DFT results

Crystal, Space group, Method, Minimum first-shell coordination distance d_min of C [Å], Maximum first-shell bond length around carbon [Å]
HfZrCN, Pm, DFT (PBEsol), 2.268, 2.308
Ta₄VCN₄, #8, r2SCAN meta-GGA, 2.177, 2.240
TaNb₂CO₂, #8, DFT (PBE), 2.220, 2.291
Ti4TaW3C4, Cm, r2SCAN meta-GGA, 2.072, 2.175
Ti₂ZrMoC₄, #12, r2SCAN meta-GGA, 2.148, 2.272
Ti4VCrC4, C2/m, DFT-LDA, 2.031, 2.073
Mn₅C₂, #15, DFT (PBEsol), 1.946, 2.175
TiTa4NbC6, Cm, DFT (PBE), 2.184, 2.271
Zr2CN, C2/m, DFT-LDA, 2.261, 2.327
IrCS₄, #14, DFT (PBEsol), 1.573, 1.573